Simulation summary

formula; space group; system; functional; result
orthorhombic Cu2GeS2Se; Imm2; +1% equibiaxial strain in (001); LDA; "DOS near E_F (about ±0.2 eV) 0.058 states/eV per atom; E_strain 1.144 meV atom⁻¹; half-trace of the in-plane stress tensor (compression negative) 0.946 GPa"
B4PAs2Sb; Pmm2; +0.5% biaxial strain in the (100) plane; PBEsol+D3(BJ); "E_strain 0.706 meV atom⁻¹; half-trace of the in-plane stress tensor (compression negative) 1.790 GPa"